DD-PBE0 on r²SCAN+rVV10 geometries run on perovskite SrTiO3 with 1 Sr replaced by La and 1 Ti by Al in a supercell of 4 formula units, epitaxial (001) film at a biaxial strain of +1%, most stable of the arrangements tested, P1 structure (remark: not checked against measurements; for one orientation of the dopants) finished: calculated electronic band gap = 3.52 eV
optB88-vdW//rev-vdW-DF2 run on conversion of surface-bound cyclo[CCH2CH2CHCHCH2CH2CH] to cyclo[CCH2CH2CCHCH2CH2CH] by O adatoms, with OH* as co-product, on Ir(211) (remark: not checked against measurements) finished: reaction energy with each species adsorbed separately = -0.08 eV
B2GP-PLYP-D3(BJ)//ωB97X-D3(BJ) run on gas-phase dissociative electron attachment e⁻ + Te(vinyl)2 → Te(vinyl)⁻ + C2H3 (remark: not checked against measurements) finished: 0 K thermochemical threshold energy = 0.73 eV
r²SCAN run on amorphous InGaZnO4 of low density (4.75 g/cm³), O atom (bonded to 1 In, 2 Ga and 1 Zn; 2.86 Å from the defect) at interstitial H (charge -1; as H on metal; nearest metals Ga at 1.6 Å, Ga at 3.3 Å, Zn at 3.5 Å, Zn at 3.5 Å and Ga at 3.6 Å) (remark: such values missed their lab check; a learned potential made the glass; usually not the lowest form at this charge; includes a lasting rearrangement of the glass) finished: ¹⁷O quadrupole coupling constant (C_Q) = 2.41 MHz, EFG asymmetry parameter η = 0.54